DFT results

CsClO4 (Pnma); a learned potential, harmonic, on a structure that the potential relaxed and DFT didn't; lowest optical phonon at Γ (negative if imaginary) by a learned potential 24 cm⁻¹; highest phonon at Γ without the LO shift by a learned potential 1195 cm⁻¹; lowest phonon among the waves that double the cell (negative if imaginary) by a learned potential 18 cm⁻¹; most imaginary phonon (negative, or 0 if there is none) by a learned potential 0 cm⁻¹; top of the phonon spectrum by a learned potential 1200 cm⁻¹; mean phonon frequency by a learned potential 439 cm⁻¹